crystal  space group  system  method  remark  E_vac − E_CBM [eV]  measured
(11-20)-oriented In2Al3Sb5 surface  R3m, #160  9.0 Å film  PBE  -  3.92  -
(100)-oriented Cd2SSe surface  P4/nmm, #129  8.0 Å film  LDA  -  4.94  -
(001)-oriented TiO2-II surface  -  9.8 Å film  PBEsol  -  4.45  TiO2 (phase not stated): electron affinity = 4.2 eV (approximate, solar cell photoanode)
(010)-oriented Al2PSb surface  Cm, #8  6.2 Å film  HSE06@PBE  doubtful: the step to a band edge, which was taken from another method's bands, may not hold here  4.84  -
1T-PtSe2  -  freestanding sheet, 2 layers  rev-vdW-DF2  -  4.61  -
(010)-oriented Hg2ZnTe3 surface  Imm2, #44  20.6 Å film  PBEsol  -  4.63  -
InGaPAs  R3m  (11-20) surface, 4.1 Å film  HSE06@PBE  -  3.34  -
(100)-oriented CsPbBr3 surface  I4/mcm, #140  12.2 Å film  PBE+D3  -  3.46  -
(010)-oriented Hg2Zn3S4Se surface  Imm2, #44  7.9 Å film  LDA  -  4.38  -
(10-10)-oriented Sc2InN3 surface  P-3m1, #164  5.6 Å film  HSE06+D3(BJ)-ATM  -  3.24  -
(0001)-oriented GaAlO3 surface  R-3, #148  8.8 Å film  PBEsol  -  2.96  -
Ga2AlAsSb2  Imm2  (100) surface, 4.3 Å film  WC  -  3.96  -
(100)-oriented HfSnO4 surface  P-421m, #113  7.3 Å film  HSE06@PBE  -  5.14  -
(100)-oriented Al5PAs4 surface  Imm2, #44  8.0 Å film  HSE06+D3(BJ)  -  4.05  -
GeSb2Se4  -  Te atom occupying a Se lattice site (Te_Se) (site 4 of 4) in a sheet, 1 in 16  HSE06@PBE  doubtful: the step to a band edge, which was taken from another method's bands, may not hold here  4.42  -
Sc2Te3  R-3m, #166  freestanding sheet, 1 layer  r²SCAN+rVV10  -  4.83  -